{"compound": "AlN(10-10), with one F on each top Al and one H on each top N, after adsorbing 1.1 HF per nm²", "system": "0.93 nm² supercell", "method": "r2SCAN+rVV10", "highest occupied state of the slab's upper half relative to the vacuum level [eV]": -8.56, "vacuum-referenced CBM projected on the upper half of the slab [eV]": -3.30}
{"compound": "a rearranged form of amorphous Si3N4 with NH2 and NH, after replacing 3.4 NH2 per nm² by Cl", "system": "1.16 nm² cell", "method": "r2SCAN+rVV10", "remark": "a rebuilt layer, which a real surface needn't reach; one patch of a glass that a learned potential made", "highest occupied state of the slab's upper half relative to the vacuum level [eV]": -6.34, "vacuum-referenced CBM projected on the upper half of the slab [eV]": -1.90}
{"compound": "rearranged variant of OH/a-Al2O3 after 3.6 Cl-for-OH substitutions per nm²", "system": "1.11 nm² supercell", "method": "HSE06//r2SCAN+rVV10", "remark": "a rebuilt layer, which a real surface needn't reach; one patch of a glass that a learned potential made", "highest occupied state of the slab's upper half relative to the vacuum level [eV]": -8.28, "vacuum-referenced CBM projected on the upper half of the slab [eV]": -2.89}
{"compound": "initially bare amorphous HfO2 surface after substitution of 2 F for each of 7.5 O atoms per nm²", "system": "1.20 nm² supercell", "method": "r2SCAN+rVV10", "remark": "a rebuilt layer, which a real surface needn't reach; one patch of a glass that a learned potential made; the slab may be too thin", "highest occupied state of the slab's upper half relative to the vacuum level [eV]": -8.88, "vacuum-referenced CBM projected on the upper half of the slab [eV]": -4.28}